First-principles data

Crystal  System  Functional  Remark  Result
Si–O bond cleavage in Si(OSiH3)2Cl-OSiH3 (a cluster model of SiO2) by HF in aqueous solution  3 further explicit waters, etchant at 1 mol/L, associative path  ωB97M-V/SMD//B3LYP-D4  this method missed its lab check; a structure keeps a stray imaginary mode  Gibbs energy of the second intermediate relative to the separated reactants (adduct, 25 °C) 42.2 kJ/mol
Si(100)-p(2×2) (clean, buckled dimers)  band of the Si-Si stretch of Si bonded to three C and Si (mixed with the motion of the slab's own bonds; one mode per cell) at the reacting site after the step SiMe3Cl → SiMe3* + Cl*, 1.2 nm² cell  DFT (PBEsol)  the product may have lower forms  mean length of the stretching bonds 2.360 Å